First-principles data

HSE06 predicts that Tl2Cd3Se4 (thallium cadmium selenide) (Pmc21, no. 26) has a calculated band gap of 1.5 eV.

HSE06 predicts that KCuSe (potassium copper selenide) (P63/mmc, no. 194) has a calculated band gap of 1.3 eV.

HSE06 gives MgIn2Se4 (magnesium indium selenide) (P-42m, no. 111) a calculated band gap of 2.1 eV.

r²SCAN+rVV10 predicts that TlCuAu4S3 (thallium copper gold sulfide) (Cc, no. 9) has a calculated band gap of 0.8 eV.

r²SCAN+U predicts that Sr2NiCrO5 (strontium nickel chromium oxide) (Ima2, no. 46) has a calculated band gap of 0.7 eV.

HSE06 gives CsClO4 (caesium perchlorate) (Cmcm, no. 63) a calculated band gap of 7.7 eV.

HSE06 gives B2O3 (boric oxide) (Fdd2, no. 43) a calculated band gap of 8.0 eV. When B2O3 (amorphous) is measured, the optical gap is 7.2 eV (UV absorption edge).

r2SCAN predicts that Co5Ga4Ge3 (cobalt gallium germanide) (R-3m, no. 166) has a calculated band gap of 0.0 eV.

r²SCAN+rVV10 predicts that Cu(OH)F (copper hydroxide fluoride) (Cc, no. 9) has a calculated band gap of 0.8 eV.

HSE06 gives FeO2 (iron dioxide) (I-42d, no. 122) a calculated band gap of 1.0 eV.

HSE06 gives Li6NI2Cl (I4/m, no. 87) a calculated band gap of 3.6 eV.

r2SCAN predicts that EuNbB4 (europium niobium boride) (Cmmm, no. 65) has a calculated band gap of 0.0 eV.

r²SCANh predicts that Ca2P3I (C2/c, no. 15) has a calculated band gap of 1.6 eV.

r2SCAN gives Mn4FeH3 (manganese iron hydride) (C2/m, no. 12) a calculated band gap of 0.0 eV.

DD-r²SCANH predicts that BPO4 (boron orthophosphate) (Pc, no. 7) has a calculated band gap of 11.7 eV.

r2SCAN gives YZnGe (yttrium zinc germanide) (P63/mmc, no. 194) a calculated band gap of 0.0 eV.

HSE06 predicts that LiKS2O7 (C2, no. 5) has a calculated band gap of 7.5 eV.

HSE06 predicts that LuAgF4 (P21/m) has a calculated band gap of 4.4 eV.

DD-r²SCANH with spin-orbit coupling gives Ba2LuF7 (barium lutetium fluoride) (P-1, no. 2) a calculated band gap of 11.9 eV.

HSE06 gives Hf2PoBr6 (C2/m, no. 12) a calculated band gap of 1.7 eV.

r²SCAN+rVV10 predicts that KBeAs (potassium beryllium arsenide) (P213, no. 198) has a calculated band gap of 1.6 eV.

HSE06 gives Cs2PbSn intermetallic (Pmmn, no. 59) a calculated band gap of 1.3 eV.

GW (G₀W₀@HSE06) gives Al2ScCON (R-3m, no. 166) a calculated band gap of 1.6 eV.

r2SCAN gives NaLi2NbO4 (P21/m) a calculated band gap of 5.3 eV.